DFT results

CoPt2Ni (P2/m), +1.2% biaxial strain in the (001) plane by SevenNet-l3i5 (machine-learned potential) => strain-induced change in total energy 4.744 meV/atom, ⟨σ∥⟩ (tension positive) 4.506 GPa